## ZnSnF4 (P-1)
r2SCAN+rVV10 results
shear modulus: 30 GPa
Young's modulus: 74 GPa

## Rh₃Ru (No. 221)
r2SCAN meta-GGA results
shear modulus: 181 GPa
Young's modulus: 451 GPa

## Hf₄BN₃ (No. 166)
r2SCAN meta-GGA results
shear modulus: 163 GPa
Young's modulus: 401 GPa

## La10MgTi7O30 (P3)
r2SCAN meta-GGA results
shear modulus: 80 GPa
Young's modulus: 205 GPa

## Cu₃Ni₄ (No. 139)
r2SCAN meta-GGA results
shear modulus: 82 GPa
Young's modulus: 215 GPa

## WTiN₂ (No. 62)
r2SCAN meta-GGA results
shear modulus: 162 GPa
Young's modulus: 415 GPa

## Co₄Gd₂Sr₂Ba₄O₁₅ (No. 9)
r2SCAN+U results
shear modulus: 50 GPa
Young's modulus: 129 GPa

## cation-ordered orthorhombic zinc titanium nitride
r2SCAN meta-GGA results
shear modulus: 61 GPa
Young's modulus: 163 GPa

## KLaSiS4 (P21)
r2SCAN meta-GGA results
shear modulus: 13 GPa
Young's modulus: 33 GPa

## NiAs-type aluminum arsenide
r2SCAN+rVV10 results
shear modulus: 44 GPa
Young's modulus: 113 GPa
measured: AlAs (F-43m): shear modulus 42.4 GPa, Young's modulus 116 GPa

## langasite-type SnGa₅La₃O₁₄
r2SCAN+rVV10 results
shear modulus: 48 GPa
Young's modulus: 130 GPa

## Sr₂SiSe₄ (No. 40)
r2SCAN+rVV10 results
shear modulus: 18 GPa
Young's modulus: 47 GPa